Calculated properties

(010)-oriented In<sub>5</sub>N<sub>2</sub>AsSb<sub>2</sub> surface (space group Cm, monoclinic), 6.0 Å film by HSE06 -> calculated energy band gap 1.0 eV
IrIn2 (space group I4/mcm), (101) surface, 8.5 Å film by r²SCAN -> ⟨d<sub>NN</sub>⟩ 2.679 Å, film thickness (nucleus to nucleus) 7.290 Å, min. internuclear distance 2.643 Å
Pd<sub>4</sub>Pt<sub>2</sub>AlIn (space group I4/mmm, tetragonal) by HSE06 -> density of states within about 0.4 eV of the Fermi energy 0.544 states/eV per atom, G<sub>Hill</sub> 57.41 GPa, E<sub>VRH</sub> 156.2 GPa, Pd<sub>6</sub>AlIn–Pt<sub>6</sub>AlIn mixing energy (Fm-3m endmembers as reference) 4.935 meV per atom, Poisson's ratio (Hill) 0.360, longitudinal acoustic velocity (polycrystalline average) 4.500 km/s
(0001)-oriented Ag<sub>2</sub>CuAl<sub>2</sub> surface (space group R-3m, rhombohedral), 10.7 Å film by MACE-MPA-0 (machine-learned potential) -> surface energy σ 0.8 J m-2
Rh<sub>7</sub>Pd (space group Fm-3m, cubic), Li substituting for Pd, 1 in 4 by PBEsol -> substitution energy E<sub>sub</sub> -0.4 eV
(100)-oriented Li<sub>2</sub>PtF<sub>6</sub> surface (space group P4<sub>2</sub>/mnm, tetragonal), 7.0 Å film by HISS (remark: doubtful: it includes the strain energy of another functional's geometry) -> surface energy σ 1.3 J m-2
Ca2Rh (space group I4/mcm), (101) surface, 11.5 Å film by r²SCAN+SOC (remark: doubtful: it includes the strain energy of another functional's geometry) -> surface energy σ 0.7 J m-2
WMoGe2Si2 (space group P4/mmm) by HSE06 -> density of states within about 0.2 eV of the Fermi energy 0.059 states/eV per atom
(10-11)-oriented Pt<sub>2</sub>CuIn<sub>4</sub> surface (space group R-3m, rhombohedral), 3.7 Å film by PBEsol -> surface energy σ 0.8 J m-2
LaYMg<sub>2</sub>Cd<sub>4</sub> (space group P4/mmm, tetragonal) by r²SCAN+D3(BJ) -> V/N 24 Å3/atom
Mg7In2Ga (space group P3m1), neutral In vacancy (8-fold site), 40-atom cell by SOGGA -> density of states within about 0.4 eV of the Fermi energy 0.333 states/eV per atom
AuAlS2 (space group C2/c), (001) surface, 5.8 Å film by rev-vdW-DF2 (remark: doubtful: it includes the strain energy of another functional's geometry) -> surface energy σ 0.5 J m-2
(110)-oriented Y<sub>3</sub>Zn<sub>2</sub>Al<sub>3</sub> surface (space group Cmcm, orthorhombic), 8.1 Å film by r²SCAN -> density of states within about 0.2 eV of the Fermi energy 0.712 states/eV per atom
In3Se4 (space group C2/m), (110) surface, 11.4 Å film by LDA -> vacuum work function 4.7 eV
CoNiCu2 (space group R3m), (11-20) surface, 5.0 Å film by HISS -> vacuum work function 4.3 eV
Y<sub>2</sub>ScRh<sub>3</sub>, (010)-cut slab, about 14 Å thick ({110} on the underlying cubic axes), with Co for the outermost Rh by BEEF-vdW (remark: doubtful) -> density of states within about 0.2 eV of the Fermi energy 0.695 states/eV per atom
cubic LiI by sX-LDA -> calculated energy band gap 4.7 eV; vs measured: band gap = 5.9 eV
YIr6Ge3Si (space group P-6m2), neutral Ir vacancy (12-fold site), 33-atom cell, from the pure elements by r²SCAN+D3(BJ)+SOC (remark: doubtful: it includes the strain energy of another functional's geometry) -> defect formation energy 1.3 eV
CaCuO2 (space group P4/mmm), Nb substituting for Cu, 1 in 8 by PBEsol -> substitution energy E<sub>sub</sub> -3.3 eV
WAl4 (space group Cm), Ta substituting for W (10-fold site), 1 in 6 by LDA (remark: doubtful: it includes the strain energy of another functional's geometry) -> substitution energy E<sub>sub</sub> 0.2 eV
Zr<sub>3</sub>Au<sub>2</sub>Al (space group Fd-3m, cubic), Cu substituting for Au, 1 in 8 by r²SCANh -> calculated energy separation between the highest filled and lowest empty states 0.030 eV
(100)-oriented YScTe surface (space group P4/nmm, tetragonal), 8.4 Å film by HLE17 -> vacuum work function 3.8 eV
L12 MnPt3 (space group Pm-3m), Bi substituting for Mn, 1 in 8 by HSE06 (remark: doubtful) -> density of states within about 0.4 eV of the Fermi energy 0.465 states/eV per atom
La<sub>5</sub>Al<sub>2</sub>Sn (space group I4/mcm, tetragonal), neutral La monovacancy (14-fold site), 32-atom cell, from the pure elements by BEEF-vdW (remark: doubtful: it includes the strain energy of another functional's geometry) -> defect formation energy 2.0 eV
VPdAu (space group I4mm, tetragonal) by MACE-MPA-0 (machine-learned potential) (remark: without LO-TO splitting) -> ω<sub>max</sub>(Γ) 204 cm-1
Ti3MoCo2 (space group Cmmm) by PBEsol -> calculated energy band gap 0.0 eV
Ca2VO3 (space group Immm), neutral Ca vacancy, 36-atom cell by r²SCAN0 -> calculated largest energy gap near the Fermi level 3.762 eV, calculated energy separation between the highest filled and lowest empty states 3.762 eV, total magnetic moment per cell 2 Bohr magnetons, highest spin moment of any atom 2.464 Bohr magnetons
Mg<sub>3</sub>Pb<sub>4</sub>S<sub>3</sub>Se<sub>4</sub> (space group Cm, monoclinic), As substituting for Se (site 4 of 4), 1 in 12 by r²SCAN -> substitution energy E<sub>sub</sub> 1.9 eV
(001)-oriented LiPoO<sub>2</sub>Br surface (space group P2<sub>1</sub>/m, monoclinic), 7.2 Å film by HISS (remark: doubtful: it includes the strain energy of another functional's geometry) -> surface energy σ 0.9 J m-2
Rb2HgO2 (space group I4/mmm), (110) surface, 11.6 Å film by HSE12s+SOC (remark: doubtful: it includes the strain energy of another functional's geometry) -> surface energy σ 0.2 J m-2
(0001)-oriented Fe<sub>7</sub>Co<sub>2</sub> surface (space group P-3m1, trigonal), 14.6 Å film by PBEsol -> density of states within about 0.2 eV of the Fermi energy 0.892 states/eV per atom, spin polarization around the Fermi energy -13.59 %, highest spin moment of any atom 2.836 Bohr magnetons
Fr<sub>3</sub>YLu<sub>2</sub>S<sub>6</sub> (space group C2/m, monoclinic) by r²SCAN+SOC -> orientationally averaged effective hole mass (harmonic average) 0.618 mₑ, FrLuS<sub>2</sub>–FrYS<sub>2</sub> mixing energy (R-3m endmembers as reference) 0.852 meV per atom